Calculated properties

Crystal  Space group  System  Functional  Remark  Result
a-GaZnO (Ga:Zn = 1:2)  -  Zn atom (bonded to 4 O at 1.89 to 2.03 Å), non-defective cell, melt-quench realization 4  r²SCAN  such values missed their lab check; a learned potential made the glass  quadrupole coupling C_Q of ⁶⁷Zn -22.1 MHz; field-gradient asymmetry η 0.68
Ni3Si  #221  tungsten-on-nickel substitution (WNi), chemical potentials bounded by the elemental phases or spontaneous vacancy formation, competing compounds not considered  PBEsol on r²SCAN geometries  not checked against measurements  solution energy (Ni-rich, W from bulk W) 1.87 eV; solution energy (Si-rich, W from bulk W) 1.17 eV
amorphous InGaZnO_x (In/Ga/Zn molar ratio 2/1/1)  -  O atom (neighbours Zn at 1.98 Å (which has 5 O), In at 2.07 Å (6 O), In at 2.15 Å (7 O), In at 2.28 Å (6 O)), defect-free, melt-quenched sample 8, broadened by 1 eV, energy scale aligned to the experimental peak of ZnO  r²SCAN with a full core hole  such values missed their lab check; a learned potential made the glass  onset of the O K-edge absorption (where the cross-section reaches 0.25 Mb) 532.02 eV; centroid of the O K-edge absorption (over 528 to 548 eV) 538.50 eV; peak energy of the O K-edge absorption (1st of 2 peaks) 533.9 eV; peak energy of the O K-edge absorption (2nd of 2 peaks) 538.4 eV
monoclinic Ga2O3  -  nitrogen-on-oxygen substitution neighboring a vacant oxygen site (NO–VO), 3-fold Ga-coordinated O site (mean distance 1.91 Å) and 4-fold Ga-coordinated O site (mean distance 2.01 Å), total magnetic moment 0 μB for q = +1 and 1 μB for q = 0, metastable configuration for q = +1  HSE06  one charge is never the lowest (negative U); such energies were too low in their lab check  vertical photoionization energy (electron release from charge 0) 2.56 eV
amorphous InGaZnO_x (In/Ga/Zn molar ratio 1/3/2)  -  O atom (neighbours Ga at 1.92 Å (which has 4 O), Ga at 1.99 Å (4 O), Ga at 2.07 Å (5 O), Zn at 2.16 Å (4 O)), defect-free, melt-quenched sample 5, broadened by 1 eV, energy scale aligned to the experimental peak of ZnO  r²SCAN with a full core hole  not checked against measurements; a learned potential made the glass  peak cross-section of the O K-edge absorption (1st of 3 peaks) 1.45 Mb; peak cross-section of the O K-edge absorption (2nd of 3 peaks) 1.12 Mb; peak cross-section of the O K-edge absorption (3rd of 3 peaks) 0.32 Mb
amorphous In-Ga-Zn oxide (In:Ga:Zn = 1:2:1)  -  Ga atom (bonded to 5 O; 3.97 Å from the defect) at an O vacancy (charge +2; the missing O was bonded to 2 In and 1 Ga; nearest metals Ga at 2.4 Å, In at 2.4 Å, In at 2.4 Å, Zn at 3.0 Å and In at 3.6 Å)  LAK on r²SCAN geometries  such values missed their lab check; a learned potential made the glass  quadrupole coupling C_Q of ⁷¹Ga -19.6 MHz
baddeleyite (ZrO2)  -  calcium-on-zirconium substitution neighboring a vacant oxygen site (CaZr–VO), charge -1, spin 1/2, on the O site with 3 Zr at a mean 2.09 Å, about C1 symmetry, nucleus: O with 4 Zr at 2.10 to 2.27 Å, 4.97 Å from the atom with the most spin  r²SCAN on HSE06 geometries  in a test radical the isotropic part was over 25% off the all-electron value  isotropic ¹⁷O hyperfine coupling a -7.42 MHz; axial ¹⁷O hyperfine coupling b (A∥ = a + 2b) -1.43 MHz
O vacancy near the Al2O3/As-terminated GaAs(001) interface  -  2.2 Å inside the amorphous Al2O3 layer from interface 1, the top As-terminated (001) GaAs face, 4 Al neighbours bonded  TASK  one site in one model; a nearby site is lower; a lower state of another sort isn't counted; includes a wider rearrangement of the stack; not converged with the cell's size; a lower structure may be missing; the same calculation in HSE06 missed its lab check  effective correlation energy U (charge +1) -0.26 eV
ZrSiO4 in non-crystalline form  -  one H2 molecule, most favorable site in one cell, center to nearest glass atom 2.55 Å before insertion, shortest contact after insertion 2.43 Å for H–O  r²SCAN+rVV10  not checked against measurements; a learned potential made the glass  solution energy (from the free gas, negative if bound) -0.09 eV; zero-point correction to the solution energy 0.10 eV
m-ZrO2 (P21/c) with 12.5 cat.% Ce filling consecutive cation layers one by one along the polar phase's a axis  -  Zr28Ce4O64 cell at its equilibrium lattice parameters  LDA  not checked against measurements  mean optical permittivity 5.59
isolated Sb adatom on Rh(111)  -  -  r²SCAN+rVV10  this method missed its lab check on barriers; the slab's magnetism may be an artefact  hopping diffusion barrier in the easiest direction 0.233 eV
HCHO* → HCO* + H* on Mo(110) already carrying 6.2 × 10¹⁴ Br adatoms/cm²  -  1.12 nm² surface supercell  harmonic transition-state theory on RPBE//rev-vdW-DF2  -  log10 of the forward rate constant in s⁻¹ (200 °C) 10.6; log10 of the forward rate constant in s⁻¹ (300 °C) 11.1; log10 of the forward rate constant in s⁻¹ (400 °C) 11.4; log10 of the backward rate constant in s⁻¹ (300 °C, per site at unit coverages) 5.0
the aqueous cleavage of the Si-H bond of SiH2(OH)-H by OH⁻  -  3 further explicit waters, etchant at 1 mol/L, associative path  DLPNO-CCSD(T)/CBS//B3LYP-D4 plus ωB97M-V/SMD solvation  this method missed its lab check  Gibbs energy of the product complex relative to the separated reactants (25 °C) -92.0 kJ/mol
ordered Hf0.5Zr0.5O2  #7  aluminum-on-zirconium substitution neighboring an yttrium-on-zirconium substitution (AlZr–YZr), polar orthorhombic phase, Hf and Zr in alternate (001) planes, charge -1, spin 1/2, about C1 symmetry, nucleus: Y with 8 O at 2.14 to 3.04 Å, part of the defect, 2.58 Å from the atom with the most spin  DD-PBE0 on HSE06 geometries  this charge is never the stable one  net spin on the atom (in its Voronoi cell) 0.001 electrons
diamond cubic Si  Fd-3m  Zn on Si's site next to interstitial O, net spin 0 μB at charge 0 and 1 μB at charge -1, in a metastable form at charge 0  r²SCAN  -  mass-weighted displacement ΔQ between the charge states (0/-1) 3.50 amu^½ Å; largest displacement of an atom between the charge states (0/-1) 0.29 Å
Zr(CH3)2* → Zr(CH2)(CH3)* + H* over the clean Al-terminated D023-ZrAl3(110) surface  -  -  rev-vdW-DF2  the barrier may be too low, as DFT didn't follow the whole path  C-H distance in the transition state (breaking bond) 1.56 Å; magnitude of the transition state's imaginary frequency (rigid slab) 1035 cm-1; net Bader charge on the adsorbate in the transition state -0.88 e; zero-point correction to the forward barrier -0.14 eV
clean Si-Co-Si trilayer-terminated CoSi2(111)  -  Br atom (in Br3Ti; bonded to Ti, and to Si of the surface; one of 2 alike) of reacted TiBr4 (split into Br3Ti (on Co and Si) and Br (on Co and Si)), adsorption density 0.91 nm⁻²  r²SCAN+rVV10  other products may be lower  bond length Br-Ti 2.67 Å; bond length Br-Si (to the surface) 2.38 Å; height above the adsorbate-free surface's top heavy atom 2.3 Å
clean monoclinic HfO2(001) surface  -  surface O atom (bonded to Hf, and to Si of the adsorbate; 0.4 Å above the adsorbate-free surface's top heavy atom) beside reacted SiH(NMe2)3 (split into C4H13N2Si (on Hf and O) and C2H6N (on Hf)), adsorption density 0.95 nm⁻²  r²SCAN ΔSCF on r²SCAN+rVV10 geometries  its lab check passed, but had no case like this; the surface is metastable, as it has a lower form; other products may be lower  core-level O 1s binding energy (from the vacuum level of the adsorbate-free surface, calibrated to one measured line) 536.27 eV; core-level O 1s binding-energy shift (relative to the substrate's own line) 0.22 eV; initial-state part of the O 1s shift (relative to the substrate's own line) -0.39 eV; final-state (screening) part of the O 1s shift (relative to the substrate's own line) 0.61 eV
a Ga vacancy near the interface of pseudomorphic Al0.5Ga0.5N on GaN(0001)  -  1.6 Å into the GaN from interface 2, the N face, (000-1), of GaN against Al0.5Ga0.5N, at a site bonded to 4 N  HSE06  one site in one model  net spin moment (charge state -3) 0.00 μB; shortest distance across the vacancy, N-N (charge state -3) 3.51 Å
Si0.5Ge0.5(100) (2×1), H-capped on every dimer atom, with 0.8 nm⁻² of the H exchanged for Cl  -  recoil ejection of Cl from the surface, PKA: outermost Cl with 1 Cl–Si bond to the surface, E_PKA = 4.978 eV, direction: outward normal, cell: 1.22 nm², temperature: 0 K, one trajectory  r²SCAN molecular dynamics  -  force pulling the Cl back (at 10.2 fs) 2.48 eV/Å; force pulling the Cl back (at 22.52 fs) 2.22 eV/Å; force pulling the Cl back (at 35.72 fs) 1.78 eV/Å; force pulling the Cl back (at 53.32 fs) 1.11 eV/Å; force pulling the Cl back (at 77.52 fs) 0.41 eV/Å
amorphous InGaZnO_x (In/Ga/Zn molar ratio 2/1/2)  -  O atom (bonded to 2 In, 1 Ga and 1 Zn; 3.81 Å from the defect) at interstitial H (charge -1; as a hydroxyl; nearest metals In at 2.7 Å, Zn at 2.7 Å, Zn at 2.7 Å, Ga at 2.9 Å and Zn at 3.0 Å)  HSE06 on r²SCAN geometries  such values missed their lab check; a learned potential made the glass; metals trap two of the electrons, and in HSE06 such forms are almost never as stable as charge +1; includes a lasting rearrangement of the glass  quadrupole coupling C_Q of ¹⁷O -2.33 MHz
the reaction COOH* → CO* + OH* on Si-terminated HfSi(210) (axes b < c < a)  -  -  harmonic transition-state theory on RPBE//rev-vdW-DF2  -  log10 of the forward rate constant in s⁻¹ (200 °C) 11.3; log10 of the forward rate constant in s⁻¹ (300 °C) 11.7; log10 of the forward rate constant in s⁻¹ (400 °C) 11.9; log10 of the backward rate constant in s⁻¹ (300 °C, per site at unit coverages) -0.7
MoOCl4* → MoOCl3* + Cl* on I-precovered, Si-terminated tetragonal MoSi2(112) (5.6 I/nm²)  -  1.24 nm² surface supercell  rev-vdW-DF2  this method missed its lab check on clean surfaces' barriers; the surface itself rearranges; the layer rearranges into a higher form than its reference, and a lower one may exist; the search may have missed a lower arrangement of the layer  activation barrier from the adsorbed reactant 0.28 eV
the reactant complex of the gas-phase abstraction MoH2(EtCp)2 + CH3 → MoH2(cyclo[C(CH2CH2)CHCHCHCH])(EtCp) + CH4  -  doublet  ωB97M-V//ωB97X-D3(BJ)  not checked against measurements  enthalpy at 298 K relative to the separated reactants -1.5 kJ/mol
Sn-doped MgZnO2 (Pmc2₁), 6.25% Sn_Zn, 1.3×10²¹ cm⁻³  -  ordered alloy supercell, periodic charge-neutral doping, pristine r2SCAN lattice constants, SOC not included  LAK on r²SCAN geometries  not checked against measurements; the conduction band edge is ill-defined  shift on doping of the lowest level into which the conduction band edge splits -1.370 eV; spectral weight of the lowest level into which the conduction band edge splits 36 %; shift on doping of the second-lowest level into which the conduction band edge splits 0.583 eV; spectral weight of the second-lowest level into which the conduction band edge splits 61 %
α-cristobalite SiO2(101) with a single-silanol density of 4.9 nm⁻²  -  band of the symmetric C-H stretch of CH3 bonded to C (6 modes per cell) at the reacting site after the step O-H* + Hf(NEt2)4 → O-Hf(NEt2)3* + HNEt2, 1.6 nm² supercell  r²SCAN+rVV10  such values missed their lab check in r2SCAN+rVV10; the product may have lower forms  harmonic wavenumber of the band's lowest mode 3010 cm-1; harmonic wavenumber of the band's highest mode 3020 cm-1
transition state of the gas-phase protolysis Ta((CH3)3CN)(N(CH3)2)3 + CH3CH(CH3)OH → Ta(CH3CH(CH3)O)((CH3)3CN)(N(CH3)2)2 + HN(CH3)2  -  S = 0 pathway  ωB97X-D3(BJ)  -  Ta-N distance (breaking bond) 2.17 Å; Ta-N Mayer bond order (breaking bond) 0.71; H-O distance (breaking bond) 1.12 Å; H-O Mayer bond order (breaking bond) 0.60; Ta-O distance (forming bond) 2.26 Å; Ta-O Mayer bond order (forming bond) 0.45
gas-phase dissociation CoCp(C2Me2)⁻ → Co(C2Me2) + Cp⁻  -  C2Me2: 2-butyne  ωB97M-V//ωB97X-D3(BJ)  not checked against measurements; a ground state's spin is unsure  dissociation energy at 0 K 2.98 eV
(110) MgF2 surface  -  ligand transfer F* + AlCl(CH3)2 → Cl* + AlF(CH3)2, which hands Cl to a top Mg atom (originally bonded to 5 F), surface unit cell of 1.58 nm²  rev-vdW-DF2//r²SCAN+rVV10  not checked against measurements; the ligand ends on another atom  reaction energy (from the most strongly bound state found to the separated products) 1.95 eV
initially bare (110)-oriented rutile GeO2 after a surface uptake of 1.9 × 10¹⁴ HBr/cm²  -  reaction HBr(g) → HBr(surface, split or whole), surface unit cell of 1.07 nm²  rev-vdW-DF2//r²SCAN+rVV10  not checked against measurements; sensitive to the slab's thickness  mean reaction energy (from zero up to this coverage) -1.65 eV; mean reaction energy (from 0.9 per nm² up to this coverage) -1.64 eV
Si28B24N54C8H10 model of amorphous SiBCN with 8 at.% hydrogen  -  reaction B-N + CH3OH → B-OCH3 + H-N of one molecule with one B-N bond, cleaving one typical 1.44 Å bond, attacked B center with 2 N and 1 C ligands, leaving N linked to 2 B and 1 Si, angles to the bond at the leaving atom 117° and 121°  PBE0-D3(BJ) on r²SCAN+rVV10 geometries  the same calculation in r2SCAN+rVV10 missed its lab check on reaction energies; the glass is a bond-switching model; this glass's gap and easiest reactions may be those of defects; the attacked bond doesn't fully break; counted from a lower form of the glass  reaction energy (from the free gas and the empty glass, negative if favourable) 0.15 eV
clean W(110) surface  -  band of the bend of NH bonded to C and two W (mixed with the bend of CH bonded to two C and W; the higher in wavenumber of 2 such; 2 modes per cell) at the reacting site after the step aniline → NHPh* + H* (aniline dissociates at a bond to H), 1.1 nm² supercell  r²SCAN+rVV10  the product may have lower forms  share of the named motion in the band 48 %